Calculated properties

crystal & symmetry & functional & total magnetic moment per atom [Bohr magnetons per atom] \\
\hline
Y2PbO5 & #62 & r2SCAN & 0.0 \\